Calculated properties

Calculations on the N–Mg pair (neutral atoms, isolated) (lowest state found, referenced to the free atoms) with scalar-relativistic MP2 (remark: not checked against measurements) yield an interaction energy at a separation of 1.4 Å of 4.244 eV, an interaction energy at a separation of 1.5 Å of 2.275 eV, an interaction energy at a separation of 1.6 Å of 1.093 eV, an interaction energy at a separation of 1.8 Å of -0.127 eV and an interaction energy at a separation of 2 Å of -0.500 eV.

With scalar-relativistic r2SCAN, we obtain for the Ne–Ga pair (neutral atoms, isolated) (lowest state found, referenced to the free atoms) (remark: not checked against measurements) an interaction energy at a separation of 0.15 Å of 10390.4 eV, an interaction energy at a separation of 0.2 Å of 5946.9 eV, an interaction energy at a separation of 0.25 Å of 3798.6 eV, an interaction energy at a separation of 0.3 Å of 2511.0 eV, an interaction energy at a separation of 0.35 Å of 1692.5 eV and an interaction energy at a separation of 0.4 Å of 1176.4 eV.

Calculations on the Mn–Lu pair (neutral atoms, isolated) (lowest state found, referenced to the free atoms) with scalar-relativistic ωB97M-V (remark: not checked against measurements) yield an interaction energy at a separation of 0.7 Å of 641.4 eV, an interaction energy at a separation of 0.8 Å of 357.1 eV, an interaction energy at a separation of 0.9 Å of 203.7 eV, an interaction energy at a separation of 1 Å of 119.8 eV, an interaction energy at a separation of 1.1 Å of 72.04 eV and an interaction energy at a separation of 1.2 Å of 43.82 eV.

With scalar-relativistic PBE0, we obtain for an isolated pair of neutral B and Bi atoms (lowest electronic state found, relative to the separate atoms) (remark: not checked against measurements; lacks spin-orbit coupling, which matters here) an interaction energy at a separation of 0.8 Å of 146.1 eV, an interaction energy at a separation of 0.9 Å of 91.49 eV, an interaction energy at a separation of 1 Å of 58.40 eV, an interaction energy at a separation of 1.1 Å of 37.51 eV, an interaction energy at a separation of 1.2 Å of 23.86 eV and an interaction energy at a separation of 1.3 Å of 14.74 eV.

With scalar-relativistic MP2, we obtain for the Kr–Lu pair (neutral atoms, isolated) (lowest state found, referenced to the free atoms) (remark: not checked against measurements) an interaction energy at a separation of 2 Å of 5.179 eV, an interaction energy at a separation of 2.2 Å of 2.635 eV, an interaction energy at a separation of 2.4 Å of 1.450 eV, an interaction energy at a separation of 2.6 Å of 0.882 eV, an interaction energy at a separation of 2.8 Å of 0.460 eV and an interaction energy at a separation of 3.75 Å of 0.033 eV.

With scalar-relativistic LDA, we obtain for the C–Rb pair (neutral atoms, isolated) (lowest state found, referenced to the free atoms) (remark: not checked against measurements) an interaction energy at a separation of 0.4 Å of 929.2 eV, an interaction energy at a separation of 0.45 Å of 672.6 eV, an interaction energy at a separation of 0.5 Å of 499.2 eV, an interaction energy at a separation of 0.6 Å of 294.1 eV, an interaction energy at a separation of 0.7 Å of 182.6 eV and an interaction energy at a separation of 0.8 Å of 113.6 eV.

With scalar-relativistic PBE0, we obtain for the Li–Pd pair (neutral atoms, isolated) (lowest state found, referenced to the free atoms) (remark: not checked against measurements) an interaction energy at a separation of 0.1 Å of 9308.7 eV, an interaction energy at a separation of 0.125 Å of 6409.6 eV, an interaction energy at a separation of 0.15 Å of 4643.3 eV, an interaction energy at a separation of 0.2 Å of 2733.0 eV, an interaction energy at a separation of 0.25 Å of 1771.9 eV and an interaction energy at a separation of 0.3 Å of 1193.1 eV.

With scalar-relativistic ωB97M-V, we obtain for the H–N pair (neutral atoms, isolated) (lowest state found, referenced to the free atoms) (remark: not checked against measurements) an interaction energy at a separation of 0.25 Å of 140.2 eV, an interaction energy at a separation of 0.3 Å of 94.62 eV, an interaction energy at a separation of 0.35 Å of 64.47 eV, an interaction energy at a separation of 0.4 Å of 43.91 eV, an interaction energy at a separation of 0.45 Å of 29.63 eV and an interaction energy at a separation of 0.5 Å of 19.58 eV.

Calculations on the Al–Cr pair (neutral atoms, isolated) (lowest state found, referenced to the free atoms) with scalar-relativistic ωB97M-V (remark: not checked against measurements) yield an interaction energy at a separation of 0.45 Å of 893.4 eV, an interaction energy at a separation of 0.5 Å of 659.3 eV, an interaction energy at a separation of 0.6 Å of 388.3 eV, an interaction energy at a separation of 0.7 Å of 247.6 eV, an interaction energy at a separation of 0.8 Å of 162.0 eV and an interaction energy at a separation of 0.9 Å of 103.8 eV.

Calculations on the Mo–Re pair (neutral atoms, isolated) (lowest state found, referenced to the free atoms) with scalar-relativistic LDA (remark: not checked against measurements; lacks spin-orbit coupling, which matters here) yield an interaction energy at a separation of 1.1 Å of 127.0 eV, an interaction energy at a separation of 1.2 Å of 73.27 eV, an interaction energy at a separation of 1.3 Å of 40.39 eV, an interaction energy at a separation of 1.4 Å of 20.27 eV, an interaction energy at a separation of 1.5 Å of 8.154 eV and an interaction energy at a separation of 1.6 Å of 1.074 eV.

With scalar-relativistic Hartree-Fock, we obtain for an isolated pair of neutral As and Xe atoms (lowest electronic state found, relative to the separate atoms) (remark: not checked against measurements) an interaction energy at a separation of 0.7 Å of 882.6 eV, an interaction energy at a separation of 0.8 Å of 541.0 eV, an interaction energy at a separation of 0.9 Å of 337.6 eV, an interaction energy at a separation of 1 Å of 219.2 eV, an interaction energy at a separation of 1.1 Å of 147.8 eV and an interaction energy at a separation of 1.2 Å of 102.3 eV.

Calculations on an isolated pair of neutral Y and I atoms (lowest electronic state found, relative to the separate atoms) with scalar-relativistic LDA (remark: not checked against measurements) yield an interaction energy at a separation of 2.4 Å of -3.875 eV.

Calculations on an isolated pair of neutral Mo and La atoms (lowest electronic state found, relative to the separate atoms) with scalar-relativistic MP2 (remark: not checked against measurements) yield an interaction energy at a separation of 0.35 Å of 8856.2 eV, an interaction energy at a separation of 0.4 Å of 6102.1 eV, an interaction energy at a separation of 0.45 Å of 4393.2 eV, an interaction energy at a separation of 0.5 Å of 3251.3 eV, an interaction energy at a separation of 0.6 Å of 1844.1 eV and an interaction energy at a separation of 0.7 Å of 1063.7 eV.

With scalar-relativistic CCSD(T), we obtain for an isolated pair of neutral Nb and La atoms (lowest electronic state found, relative to the separate atoms) (remark: not checked against measurements) an interaction energy at a separation of 0.8 Å of 638.7 eV, an interaction energy at a separation of 0.9 Å of 406.1 eV, an interaction energy at a separation of 1 Å of 264.8 eV, an interaction energy at a separation of 1.1 Å of 171.9 eV, an interaction energy at a separation of 1.2 Å of 112.7 eV and an interaction energy at a separation of 1.3 Å of 73.21 eV.

Calculations on the Co–Cs pair (neutral atoms, isolated) (lowest state found, referenced to the free atoms) with scalar-relativistic r2SCAN (remark: not checked against measurements) yield an interaction energy at a separation of 0.3 Å of 9048.4 eV, an interaction energy at a separation of 0.35 Å of 6083.6 eV, an interaction energy at a separation of 0.4 Å of 4267.7 eV, an interaction energy at a separation of 0.45 Å of 3034.6 eV, an interaction energy at a separation of 0.5 Å of 2162.9 eV and an interaction energy at a separation of 0.6 Å of 1170.6 eV.

Calculations on the Lu–Tl pair (neutral atoms, isolated) (lowest state found, referenced to the free atoms) with scalar-relativistic MP2 (remark: not checked against measurements; lacks spin-orbit coupling, which matters here) yield an interaction energy at a separation of 1.2 Å of 131.3 eV, an interaction energy at a separation of 1.3 Å of 86.98 eV, an interaction energy at a separation of 1.4 Å of 58.24 eV, an interaction energy at a separation of 1.5 Å of 39.04 eV, an interaction energy at a separation of 1.6 Å of 26.22 eV and an interaction energy at a separation of 1.8 Å of 11.61 eV.

With scalar-relativistic PBE0, we obtain for the In–Bi pair (neutral atoms, isolated) (lowest state found, referenced to the free atoms) (remark: not checked against measurements) an interaction energy at a separation of 0.9 Å of 560.9 eV, an interaction energy at a separation of 1 Å of 356.9 eV and an interaction energy at a separation of 1.1 Å of 227.8 eV.

Calculations on an isolated pair of neutral Ga and Hf atoms (lowest electronic state found, relative to the separate atoms) with scalar-relativistic r2SCAN (remark: not checked against measurements) yield an interaction energy at a separation of 0.35 Å of 7838.1 eV, an interaction energy at a separation of 0.4 Å of 5279.6 eV, an interaction energy at a separation of 0.45 Å of 3688.9 eV, an interaction energy at a separation of 0.5 Å of 2647.5 eV, an interaction energy at a separation of 0.6 Å of 1415.5 eV and an interaction energy at a separation of 0.7 Å of 771.2 eV.

With scalar-relativistic ωB97M-V, we obtain for an isolated pair of neutral Co and Ag atoms (lowest electronic state found, relative to the separate atoms) (remark: not checked against measurements) an interaction energy at a separation of 2.2 Å of -0.914 eV.

With scalar-relativistic MP2, we obtain for the Mo–Rh pair (neutral atoms, isolated) (lowest state found, referenced to the free atoms) (remark: not checked against measurements) an interaction energy at a separation of 0.45 Å of 3744.9 eV, an interaction energy at a separation of 0.5 Å of 2725.6 eV, an interaction energy at a separation of 0.6 Å of 1551.7 eV, an interaction energy at a separation of 0.7 Å of 917.6 eV, an interaction energy at a separation of 0.8 Å of 535.1 eV and an interaction energy at a separation of 0.9 Å of 311.7 eV.

With scalar-relativistic r2SCAN, we obtain for the H–Pb pair (neutral atoms, isolated) (lowest state found, referenced to the free atoms) (remark: not checked against measurements) an interaction energy at a separation of 0.07 Å of 8794.4 eV, an interaction energy at a separation of 0.1 Å of 5002.4 eV, an interaction energy at a separation of 0.125 Å of 3410.5 eV, an interaction energy at a separation of 0.15 Å of 2428.7 eV, an interaction energy at a separation of 0.2 Å of 1353.3 eV and an interaction energy at a separation of 0.25 Å of 837.6 eV.

Calculations on the He–Zr pair (neutral atoms, isolated) (lowest state found, referenced to the free atoms) with scalar-relativistic ωB97M-V (remark: not checked against measurements) yield an interaction energy at a separation of 1.3 Å of 5.782 eV, an interaction energy at a separation of 1.4 Å of 3.701 eV, an interaction energy at a separation of 1.5 Å of 2.368 eV, an interaction energy at a separation of 1.6 Å of 1.533 eV, an interaction energy at a separation of 1.8 Å of 0.720 eV and an interaction energy at a separation of 2 Å of 0.442 eV.

With scalar-relativistic CCSD(T), we obtain for an isolated pair of neutral C and Bi atoms (lowest electronic state found, relative to the separate atoms) (remark: not checked against measurements; lacks spin-orbit coupling, which matters here) an interaction energy at a separation of 1.4 Å of 7.816 eV, an interaction energy at a separation of 1.5 Å of 3.139 eV, an interaction energy at a separation of 1.6 Å of 0.239 eV, an interaction energy at a separation of 1.8 Å of -2.343 eV and an interaction energy at a separation of 2 Å of -2.725 eV.

Calculations on an isolated pair of neutral Cr and Tc atoms (lowest electronic state found, relative to the separate atoms) with scalar-relativistic Hartree-Fock (remark: not checked against measurements) yield an interaction energy at a separation of 0.25 Å of 10548.2 eV, an interaction energy at a separation of 0.3 Å of 6938.2 eV, an interaction energy at a separation of 0.35 Å of 4632.0 eV, an interaction energy at a separation of 0.4 Å of 3231.3 eV, an interaction energy at a separation of 0.45 Å of 2320.6 eV and an interaction energy at a separation of 0.5 Å of 1700.4 eV.

Calculations on the B–Zr pair (neutral atoms, isolated) (lowest state found, referenced to the free atoms) with scalar-relativistic MP2 (remark: not checked against measurements) yield an interaction energy at a separation of 0.125 Å of 9354.6 eV, an interaction energy at a separation of 0.15 Å of 6751.9 eV, an interaction energy at a separation of 0.2 Å of 3929.3 eV, an interaction energy at a separation of 0.25 Å of 2550.8 eV, an interaction energy at a separation of 0.3 Å of 1737.9 eV and an interaction energy at a separation of 0.35 Å of 1201.3 eV.

Calculations on the H–Hg pair (neutral atoms, isolated) (lowest state found, referenced to the free atoms) with scalar-relativistic PBE0 (remark: not checked against measurements) yield an interaction energy at a separation of 0.3 Å of 538.5 eV, an interaction energy at a separation of 0.35 Å of 372.7 eV, an interaction energy at a separation of 0.4 Å of 264.6 eV, an interaction energy at a separation of 0.45 Å of 191.1 eV, an interaction energy at a separation of 0.5 Å of 140.0 eV and an interaction energy at a separation of 0.6 Å of 78.01 eV.

Calculations on the Tc–Lu pair (neutral atoms, isolated) (lowest state found, referenced to the free atoms) with scalar-relativistic LDA (remark: not checked against measurements) yield an interaction energy at a separation of 0.8 Å of 582.2 eV, an interaction energy at a separation of 0.9 Å of 340.0 eV, an interaction energy at a separation of 1 Å of 199.8 eV, an interaction energy at a separation of 1.1 Å of 118.0 eV, an interaction energy at a separation of 1.2 Å of 69.35 eV and an interaction energy at a separation of 1.3 Å of 39.75 eV.

Calculations on the Al–Rb pair (neutral atoms, isolated) (lowest state found, referenced to the free atoms) with scalar-relativistic LDA (remark: not checked against measurements) yield an interaction energy at a separation of 0.5 Å of 999.5 eV, an interaction energy at a separation of 0.6 Å of 570.4 eV, an interaction energy at a separation of 0.7 Å of 339.1 eV, an interaction energy at a separation of 0.8 Å of 216.6 eV, an interaction energy at a separation of 0.9 Å of 146.9 eV and an interaction energy at a separation of 1 Å of 102.5 eV.

With scalar-relativistic CCSD(T), we obtain for the C–Xe pair (neutral atoms, isolated) (lowest state found, referenced to the free atoms) (remark: not checked against measurements) an interaction energy at a separation of 1.6 Å of 5.068 eV, an interaction energy at a separation of 1.8 Å of 2.041 eV, an interaction energy at a separation of 2 Å of 0.788 eV, an interaction energy at a separation of 2.2 Å of 0.269 eV and an interaction energy at a separation of 2.4 Å of 0.059 eV.

With scalar-relativistic Hartree-Fock, we obtain for the Co–Hf pair (neutral atoms, isolated) (lowest state found, referenced to the free atoms) (remark: not checked against measurements; lacks spin-orbit coupling, which matters here) an interaction energy at a separation of 1.6 Å of 10.78 eV, an interaction energy at a separation of 1.8 Å of 5.934 eV and an interaction energy at a separation of 2 Å of 3.076 eV.

With scalar-relativistic LDA, we obtain for the Ge–Ag pair (neutral atoms, isolated) (lowest state found, referenced to the free atoms) (remark: not checked against measurements) an interaction energy at a separation of 1.3 Å of 38.63 eV, an interaction energy at a separation of 1.4 Å of 23.32 eV, an interaction energy at a separation of 1.5 Å of 13.62 eV, an interaction energy at a separation of 1.6 Å of 7.435 eV, an interaction energy at a separation of 1.8 Å of 0.966 eV and an interaction energy at a separation of 2 Å of -1.590 eV.

With scalar-relativistic CCSD(T), we obtain for an isolated pair of neutral Kr and I atoms (lowest electronic state found, relative to the separate atoms) (remark: not checked against measurements) an interaction energy at a separation of 2.6 Å of 1.102 eV, an interaction energy at a separation of 2.8 Å of 0.535 eV, an interaction energy at a separation of 3 Å of 0.247 eV, an interaction energy at a separation of 3.25 Å of 0.078 eV and an interaction energy at a separation of 3.5 Å of 0.010 eV.